Simulation summary

Task: estimate the HSE result for C on O's site near the interface of amorphous SiO2 on amorphous InGaZnO4 (model 2) (1.7 Å into the amorphous SiO2 from interface 1) (remark: one site in one model; shallow levels aren't counted).
Answer: q(EF = E_VBM), a-InGaZnO4 2 e and most stable charge state when EF lies at the CBM of a-InGaZnO4 1 e